DFT results

## LiAlC [F-43m]
SCAN results
calculated band gap: 1.15 eV

## monoclinic NbAl₂ [P2/m]
HSE03 results
calculated band gap: 0.00 eV

## tetragonal ordered K₀.₅Na₁.₅Te [P4̄m2], same cell size and shape as KNa₃Se₂
DSH results
calculated band gap: 4.19 eV

## hexagonal perovskite Ba₅Ta₄O₁₅, +1.6% [11̄00] uniaxial strain, lateral dimensions fixed
HSE06 results
calculated band gap: 4.62 eV
experiment: unstrained Ba5Ta4O15 (hexagonal layered perovskite, P-3m1): optical gap 3.97 eV (powder, 298 K, UV-vis diffuse reflectance)

## tetragonal In₂BP₃ [I4̄m2], ε_[001] = +1.5%, uniaxial
HSE06 results
calculated band gap: 1.08 eV

## tetragonal Y₂ZrC₃ [I4/mmm]
TPSS results
calculated band gap: 0.00 eV

## HfPtO4 [I41md], on the lattice of GePtO4
WC results
calculated band gap: 1.61 eV

## monoclinic Rb₄RhO₄ [C2/m]
PBEsol+SOC results
calculated band gap: 0.47 eV